crystal, symmetry, case, functional, result
MnFePt, "P3m1, no. 156", -, LDA, D(E) averaged from about 0.2 eV below to about 0.2 eV above E_F 1.255 states/eV per atom; average Fermi velocity 3.290 10⁵ m/s
orthorhombic ZnSiN2, -, "(100) surface plane, 13.1 Å slab", GGA-PBE, valence band maximum below the vacuum level 5.53 eV
In3Ga3Se4Te2, -, two-dimensional (2D) nanosheet, GGA-PBE, valence band maximum below the vacuum level 5.53 eV
In3Ga5Se8, "Cm, no. 8", -, PBE+D3, hole effective mass (harmonic mean over directions) 0.172 m0